Within GGA-PBEsol, a single Au adatom at a close-packed step of Nb(110) is found to have an E(step foot) − E(terrace) of -0.446 eV. Within RPBE//r2SCAN+rVV10, the reaction SiCl4(g) → SiCl3* + Cl* (dissociative adsorption) at two neighbouring rebonded atoms at a step's foot (bare Si and bare Si) on otherwise hydrogen-terminated Si(001) 2x1 surface with rebonded SB-type steps (4.73 nm² surface cell) (remark: not checked against measurements) is found to have an energy of adsorption before reaction, with negative values for bound states of 0.23 eV and a reaction energy with the separated reactants as the zero of energy, to the product of -1.89 eV. Within rev-vdW-DF2 on r2SCAN+rVV10 geometries, a single F atom interacting with a perfect free-standing monolayer of 1H-MoS2 (at the top of the permeation barrier) (remark: bonds of the sheet break open) is found to have a total m_spin of 1 Bohr magnetons. An O vacancy (2.1 Å into the monoclinic HfO2(001) from the electrode's outer plane; nearest its centre are Hf at 1.8 Å, Ta at 2.2 Å and Hf at 2.2 Å) in a stack of m-phase HfO2(001) contacted on both sides by TaC(001) was studied in PBEsol on r2SCAN geometries (remark: atoms' shifts narrowly missed their lab check; one small model of the interface; the stack has a lower, rebuilt form; atoms move off their sites), where its initial-state shift in the 4f binding energy of one hafnium atom caused by the defect centered 1.8 Å away equals -0.17 eV, its initial-state shift in the 4f binding energy of one tantalum atom caused by the defect centered 2.2 Å away equals -0.12 eV, its initial-state shift in the 4f binding energy of one hafnium atom caused by the defect centered 2.2 Å away equals 0.26 eV, its initial-state shift in the 1s binding energy of one oxygen atom caused by the defect centered 2.3 Å away equals -0.50 eV, its initial-state shift in the 1s binding energy of one oxygen atom caused by the defect centered 2.4 Å away equals 0.15 eV and its initial-state shift in the 1s binding energy of one oxygen atom caused by the defect centered 2.6 Å away equals 0.65 eV.